According to r2SCAN+U, cubic Sr2CoHfO6 in Fm-3m has an average Bader volume of Sr of 15.6 Å^3, an average Bader volume of Co of 6.5 Å^3, an average Bader volume of Hf of 9.5 Å^3 and an average Bader volume of O of 12.2 Å^3.

According to r2SCAN, orthorhombic CaYPtZn in Amm2 has an ε2 at 3 eV excluding the intraband (Drude) term of 7.1 and an ε2 at 5 eV excluding the intraband (Drude) term of 4.6.